Computed values

[SG4] orthorhombic ordered Ba₀.₅Ca₀.₅IrGe₃ [Amm2], pressurized to 9 GPa: average DOS within approximately ±0.2 eV of the Fermi level = 0.345 states/eV per atom